According to r2SCAN+D4, Se at the I position (Se_I) (2-fold site) in PoI4 (#2) (1 out of 24) has a total spin magnetic moment of the cell of 1 μ_B and a largest on-site spin moment of 0.491 μ_B.